DFT results

Calculations on an O atom (bonded to 3 In and 1 Ga; 3.98 Å from the defect) at an O vacancy (charge +2; the missing O was bonded to 3 In; nearest metals In at 1.9 Å, In at 2.3 Å, In at 2.3 Å, Ga at 3.0 Å and Ga at 3.5 Å) in amorphous phase of InGaZnO4 (3 K/ps quench) with DFT-r2SCAN (remark: such values missed their lab check; a learned potential made the glass; the sign means little, as η is near 1) yield a ¹⁷O QCC (C_Q) of -1.88 MHz and an EFG asymmetry parameter η of 0.97.